- scandium(III) sulfide (Fddd, No. 70), -0.8% uniaxial strain along [001]: SevenNet-l3i5 (machine-learned potential) atomic volume 21.4 Å³/atom
- CrPd2 (P21/m), +1.2% biaxial strain in the (001) plane: DFT (PBEsol) atomic volume 14.2 Å³/atom
- CInTiV (P6$_3$mc, No. 186): r2SCAN+rVV10 atomic volume 14.0 Å³/atom
- chromium hexafluoride (R-3, No. 148), +1.5% biaxial strain in the (11-20) plane: r2SCAN+rVV10 density 3.298 g cm⁻³, mean distance to the closest neighbouring atom 1.739 angstrom, min. Cr–1NN distance 1.739 angstrom, maximum first-shell bond length around chromium 1.739 angstrom, strain perpendicular to the (11-20) plane -0.844 %